| crystal | space group | system | theory | result |
|---|---|---|---|---|
| MnP-type CrP | Pnma | - | GGA-PBEsol | first-shell P bond distance (max.) 2.553 Å |
| Al2GaP3 | Cc | +3% biaxial strain in the (001) plane | GGA-PBEsol | first-shell P bond distance (max.) 2.415 Å; out-of-plane strain ε_⊥ for the (001) orientation -1.507 % |